1. clean Ru(0001) compared with amorphous SiO2 with an OH density of 4.1 nm⁻², initial uptake of RuO4 after the inhibitor 3-hexyne (100 Pa; a layer with a one-molecule gap in each cell wherever it stays), at 10 Pa precursor: transition-state theory on rev-vdW-DF2//r²SCAN+rVV10 (no better than guessing on published processes) (remark: this method missed its lab check on sticking probabilities; first steps on ideal surfaces, not a film's selectivity; one patch of a glass that a learned potential made; the limits are for a further step that takes 1 s or no time; the slab has a lower form; this approach missed its lab check on selectivity; uptake on Ru(0001) may be too high) lower limit of log_10[R_uptake(Ru(0001))/R_uptake(SiO2)] at 150 °C 12.2, lower limit of log_10[R_uptake(Ru(0001))/R_uptake(SiO2)] at 250 °C 10.7, lower limit of log_10[R_uptake(Ru(0001))/R_uptake(SiO2)] at 350 °C 9.6, upper bound on log10 of the uptake-rate ratio, Ru(0001) to SiO2, at 150 °C 24.7, upper bound on log10 of the uptake-rate ratio, Ru(0001) to SiO2, at 250 °C 23.1, upper bound on log10 of the uptake-rate ratio, Ru(0001) to SiO2, at 350 °C 21.9